Computed values

Ge$_6$SnSSe$_6$ (R3m) was studied in MACE-MPA-0 (machine-learned potential) (remark: without LO-TO splitting), where its top optical phonon equals 231 cm-1.
Within PET-OMAD-S (machine-learned potential), Hf$_5$NbAl$_2$C$_4$ (hafnium niobium aluminum carbide) (P3m1) (remark: without LO-TO splitting) is found to have a top optical phonon of 622 cm-1.